rSCAN run on Hf3Nb3Si2 (space group R32), 1 + 1 superlattice finished: DOS within ~0.4 eV of EF = 1.081 states/eV per atom
rSCAN run on Mo2W2Ir2PtAg (space group Pmm2), 1/1 superlattice finished: DOS within ~0.4 eV of EF = 0.546 states/eV per atom
r2SCAN run on Ta2NbMo3 (space group R-3m) finished: DOS within ~0.4 eV of EF = 0.710 states/eV per atom
optB88-vdW run on CrMoB (space group P4/mbm), 1/1 superlattice finished: DOS within ~0.4 eV of EF = 0.779 states/eV per atom
PBEsol run on LaCuSi (space group P63/mmc) finished: DOS within ~0.4 eV of EF = 0.659 states/eV per atom, VRH shear modulus G = 45.04 GPa, E_Hill = 115.6 GPa, elastic stiffness c11 = 163.1 GPa, elastic stiffness c12 = 48.68 GPa, elastic stiffness c13 = 70.43 GPa
r2SCAN run on Ir2SnGe (space group P-3m1), 4/4 superlattice finished: DOS within ~0.4 eV of EF = 0.366 states/eV per atom
PBEsol run on Cu2SiGeAs2Te2 (space group R3m), 2 + 2 superlattice finished: DOS within ~0.4 eV of EF = 0.294 states/eV per atom
PBEsol run on Sr2AlInBi4 (space group P4/mmm), 1 + 1 superlattice (remark: doubtful: the k-mesh, or the interpolation on it, may be too coarse) finished: DOS within ~0.4 eV of EF = 0.493 states/eV per atom